Computed values

amorphous Ga-Zn mixed oxide with a molar Ga-to-Zn ratio of 1:2, Ga atom (bonded to 4 O; 3.89 Å from the defect) at interstitial H (charge +1; as a hydroxyl; nearest metals Zn at 2.4 Å, Zn at 2.5 Å, Ga at 2.6 Å, Zn at 2.7 Å and Ga at 3.4 Å) by LAK on r²SCAN geometries (remark: such values missed their lab check; a learned potential made the glass; includes a lasting rearrangement of the glass) -> C_Q (e²qQ/h) of ⁷¹Ga 11.3 MHz
ZrSiO4 [I41/amd], F on O's site next to a vacancy of O, in its lowest form at each charge by DD-r²SCAN (remark: not checked against measurements) -> lowest principal elastic dipole moment at charge -1 and E_F = E_v (positive sign: defect expands the lattice) -3.5 eV, second-largest principal value of the elastic dipole tensor P_ij at q = -1 with the Fermi level at the valence band edge (positive sign for expansion) -1.8 eV, P_max(q = -1, E_F = E_VBM), largest eigenvalue of the elastic dipole tensor (positive = expansion) 5.1 eV
amorphous In-Ga mixed oxide with a molar In-to-Ga ratio of 1:5, O atom (neighbours Ga at 1.86 Å (which has 4 O), Ga at 1.91 Å (4 O), Ga at 1.94 Å (4 O); 2.72 Å from the defect) at an O vacancy with one H 3.0 Å away (charge -1; as H on metal; the missing O was bonded to 3 Ga; the metals nearest to the vacant site are Ga at 1.4 Å, Ga at 1.7 Å, Ga at 2.2 Å, Ga at 3.5 Å and Ga at 3.5 Å) by r2SCAN meta-GGA (remark: not checked against measurements; a learned potential made the glass; metals trap two of the electrons, and in HSE06 such forms are almost never as stable as charge +1; includes a lasting rearrangement of the glass; without the cell's charged background, about 0.2 eV higher per unit of positive charge; with the core hole its sign may differ) -> O 1s XPS binding energy shift (initial-state approximation) referenced to the mean of all O sites in the defect-free film 1.01 eV, initial-state O 1s core-level binding energy shift relative to the same atom in the defect-free structure 1.04 eV
outward diffusion of B at the Si-terminated NbSi2(10-12) surface, 1.0 B atoms/nm², from its most stable site up to 2.15 Å deep to that on the surface by rev-vdW-DF2 (remark: not checked against measurements; the highest saddle may be that of a move along the surface) -> zero-point energy (ZPE) contribution to the activation barrier -0.03 eV, prefactor of the rate constant at 300 °C 8.3e+12 s⁻¹
polar o-phase (Pca21) HfO2 (111) film with 6 layers of metal ions and vacuum on both sides, polar axis c, with 1 × (OH⁻ added on the positive face and H⁺ added on the negative face), doped with 1 Si for Hf per 45 Å² cell, dopants in the outermost cation layer at the polarization's positive face by r²SCAN on r²SCAN+rVV10 geometries (remark: not checked against measurements; sensitive to the arrangement of H) -> vacuum-level offset of the doped film minus that of the undoped film (positively polarized surface relative to negatively polarized surface) -0.28 eV
SiO2 on fully relaxed (001) Si0.25Ge0.75, O atom (bonded to 2 Si at 1.61 to 1.63 Å with an angle of 136°; 3.4 Å from the defect's centre; 1.6 Å into the amorphous SiO2 from the interface) at a Ge dangling bond (backed by two Ge and one Si) (charge 0; spin moment 1 μB; 0.5 Å into the Si0.25Ge0.75 from the interface) in a stack by r²SCAN ΔSCF on HSE06 geometries (remark: atoms' shifts narrowly missed their lab check; one small model of the interface; the alloy is an ordered stand-in; the mean of any spin-split line) -> ΔE_B(O 1s) relative to the same atom in the defect-free system -0.08 eV
gaseous MoO2H2, name: dihydridodioxomolybdenum by binary-encounter-Bethe (BEB) theory on G0W0 levels//ωB97X-D3(BJ) (remark: not checked against measurements) -> total electron-impact ionization cross section at 200 eV 6.90 Å², total electron-impact ionization cross section at 500 eV 4.26 Å², total electron-impact ionization cross section at 1000 eV 2.64 Å²
a-InGaZnO (In:Ga:Zn = 1:2:1), O atom (bonded to 1 Ga and 3 Zn; 3.49 Å from the defect) at an O vacancy (charge +2; the missing O was bonded to 2 Ga and 2 Zn; nearest metals Ga at 2.1 Å, Zn at 2.2 Å, Zn at 2.5 Å, Ga at 2.6 Å and Ga at 3.4 Å) by LAK on r²SCAN geometries (remark: such values missed their lab check; a learned potential made the glass; the sign means little, as η is near 1) -> C_Q (e²qQ/h) of ¹⁷O -1.82 MHz
pristine (-111) facet of monoclinic-phase ZrO2, ordered monolayer of the thiol C11H22S (R-SH → RS* + H*, R = undec-10-enyl, H* on a surface anion), packing density 2.25 molecules/nm², 1 per supercell by rev-vdW-DF2 -> no. of gauche bonds in tails 0 per cell, average number of bonds to the surface 2 per molecule, mean S_ads–Zr_surf bond length 2.76 angstrom
one H sitting in an O vacancy of amorphous Sn-Zn oxide having Sn:Zn = 1:2, avg. over sites by r2SCAN meta-GGA (remark: a learned potential made the glass; not checked against measurements; the RPA puts such levels lower in energy; some of its traps are shallow in r2SCAN, and may ionise in a larger cell) -> (−1/+1) level's depth below the conduction band minimum -0.71 eV, depth of the ε(+1/-1) transition level below the CBM, after any downhill hop at each charge -0.82 eV
V_O–H complex near the SiO2/polar GaN interface, interface 1, GaN (0001) (Ga face)/amorphous SiO2, d = 1.2 Å into the SiO2 by HISS (remark: one site in one model; includes a wider rearrangement of the stack; not checked against measurements) -> hydrogen binding energy (positive when bound, relative to the free atom) for a charge-conserving reaction at q = +1 3.57 eV, energy gain on capture of a neutral H atom from vacuum (Fermi level at the GaN conduction-band minimum, positive if exothermic) 3.41 eV
Hf at the Mo(110)/α-quartz SiO2(0001) coincidence interface with O-terminated SiO2, one solute per 1.19 nm² of interface, lattice-matched at 17:6 surface cells with a 4.7° twist, mismatch strain of -0.9% and -4.3% taken up by SiO2 by RPBE (remark: the same calculation in r2SCAN missed its lab check; an idealized interface, with no sites tried inside the SiO2; the partner has distorted; the conductor would break within itself first; the fracture surfaces are metastable; the bare oxygen-rich face may have a lower form) -> change in Griffith work of interfacial separation per solute atom (Rice-Wang, negative if embrittling), solute on the molybdenum fracture surface 0.73 eV
rutile germanium dioxide [P42/mnm], manganese interstitial, at the chemical-potential limit giving the lowest formation energy, Δμ(Mn) = -1.44 eV (elemental reference) by r²SCAN with HSE06 band edges (remark: a lower state may be missing; an unsure finite-size correction; not checked against measurements) -> E_form at the VBM (q = +4) -4.24 eV, E_form at the VBM (q = +3) -3.34 eV, defect formation enthalpy with the Fermi energy at midgap 2.29 eV
oxygen vacancy with incorporated hydrogen near the interface between amorphous ZrO2 and the amorphous Al2O3 beneath it, 0.9 Å from interface 1 on the amorphous Al2O3 side by r2SCAN meta-GGA (remark: one site in one model; includes a wider rearrangement of the stack; a lower structure may be missing; the passivant doesn't stay bonded at the defect; a nearby site is lower; a lower state of another sort isn't counted; its depth differs with its charge; not checked against measurements) -> E_b(H) at E_F = E_V of a-ZrO2 (vs. free H atom, E_b > 0 means bound) 4.24 eV, detachment energy of hydrogen as a free atom when the Fermi level lies at midgap of amorphous ZrO2 2.25 eV
orthorhombic dimolybdenum carbide [Pbcn], S_i diffusion, parallel to [001], the direction of highest diffusivity, in S2 gas at 1 bar, treated as a dilute solid solution with no compound phases, at equilibrium S replaces one C and pushes it off its site by r²SCAN + harmonic transition-state theory (remark: not checked against measurements; the lowest interstitial has a host atom off its site, which may take a high barrier to reach; in the undisturbed crystal it would dissolve less, bind to vacancies more strongly and perhaps move faster; one saddle of the network is mostly a move of host atoms, with an assumed prefactor; reaching this path from the most stable site may cost more) -> log10 permeability in atoms/(m·s) at 100 °C -31.3, log10 permeability in atoms/(m·s) at 400 °C -9.8, log10 permeability in atoms/(m·s) at 800 °C 0.3
Ni(acac) adsorbed on Al-terminated NiAl(100), acac: acetylacetonate by rev-vdW-DF2 (remark: this method missed its lab check) -> ΔE_form (ref. Ni(s), CH4(g), H2O(g), H2(g)) 1.93 eV
monoclinic hafnium oxide, calcium–fluorine complex (Ca_Hf–F_O), ground-state configuration in each charge state by DD-r²SCAN (remark: not checked against measurements) -> relaxation volume in charge state -1 with the Fermi level at the valence band maximum 8.5 Å³, Ω_rel for q = -1 with E_F at the conduction-band minimum 7.2 Å³, linear strain dependence of the formation energy under in-plane biaxial tension on (001), defect charge -1, Fermi level pinned at the valence band edge -146 meV/%, dE^f/dε under [100] uniaxial tension, charge state -1, E_F = E_V -99 meV/%
wurtzite ZnO [P63mc], In on Zn's site next to N on O's site, charge +1, spin 1/2, about C1 symmetry, nucleus: O with 4 Zn at 1.97 to 1.99 Å, 3.14 Å from the atom with the most spin by PBEsol on HSE06 geometries -> ¹⁷O isotropic hyperfine coupling constant -5.35 MHz, ¹⁷O anisotropic hfi parameter (A∥ − a)/2 -6.90 MHz, e²qQ/h for ¹⁷O 0.33 MHz, site spin magnetisation (Voronoi-cell integration) 0.042 electrons
breaking of the Si–N bond in the SiCN model compound Si(CH3)2(NH2)-NHSiH3 by the HO2⁻ ion (its O–O bond remaining unbroken) under aqueous conditions, extra explicit waters: 3, etchant: 1 M, mechanism: associative by LC-ωPBE-D3(BJ)/SMD//B3LYP-D4 (remark: this method missed its lab check; ωB97M-V's Si-N barriers are far below those from measured etch rates) -> overall free-energy barrier ΔG‡ (25 °C, largest climb from the reactants or any earlier minimum) 80.6 kJ mol⁻¹, log₁₀(k_TST/s⁻¹) per bond (25 °C, [etchant] = 1 M) -1.3
Si(001)-(2×1) with all other surface sites capped by H, reaction Si4H10(g) → Si2H5* + Si2H5* (dissociative adsorption) at the two atoms of one dimer (bare Si and bare Si), surface supercell of 2.36 nm² by transition-state theory on rev-vdW-DF2//r²SCAN+rVV10 (remark: r2SCAN+rVV10 missed its lab check on barriers; a lower path may exist) -> log10 k (s⁻¹) for barrier crossing from the adsorbed state, 800 °C 10.7, log10 k (s⁻¹) for barrier crossing from the adsorbed state, 1000 °C 11.1
the gas-phase silylation Mo(CH2CHCH2)Cp(CO)2 + SiH2Cl2 → Mo(SiHCl2)Cp(CO)2 + CH3CHCH2 by r²SCAN-D4//ωB97X-D3(BJ) (remark: not checked against measurements; part of the path wasn't followed, so the barrier may be higher) -> enthalpy of activation at 298 K (singlet pathway, from separated reactants) 86.2 kJ mol⁻¹
o-HfO2 (Pca2_1) anion-doped with S on 6.25% of the anion sublattice, free of stress, Hf32O60S4 per cell, coherent 180° polarization switching through the tetragonal (t) phase by r²SCAN+rVV10 (remark: this method missed its lab check; the tetragonal structure is distorted; real films switch at far lower fields) -> homogeneous-switching coercive field from the path's steepest slope, forward 22.6 MV/cm, intrinsic switching field from the maximum slope of the energy path, backward 22.6 MV/cm
CH3 on Te's site in free-standing monolayer 2H-MoTe2 by HSE06 hybrid DFT (remark: the same atoms are lower as another defect; such values missed their lab check) -> (0/+1) level relative to the valence band maximum 0.69 eV, (0/+1) level's depth below the conduction band minimum 0.88 eV, Fermi-level position of the +1/0 charge-state transition, with the vacuum level as zero -4.53 eV, (−1/0) level relative to the valence band maximum 1.23 eV, (−1/0) level's depth below the conduction band minimum 0.34 eV, Fermi-level position of the 0/-1 charge-state transition, with the vacuum level as zero -3.99 eV
amorphous Ga-Zn oxide (Ga:Zn = 1:1), Zn atom (bonded to 4 O; 3.59 Å from the defect) at an O vacancy (charge +2; the missing O was bonded to 2 Ga and 1 Zn; nearest metals Ga at 1.8 Å, Zn at 2.5 Å, Ga at 2.6 Å, Ga at 2.7 Å and Ga at 3.4 Å) by r2SCAN meta-GGA (remark: such values missed their lab check; a learned potential made the glass; includes a lasting rearrangement of the glass) -> ⁶⁷Zn NMR quadrupolar coupling parameter C_Q 31.8 MHz, quadrupolar asymmetry 0.81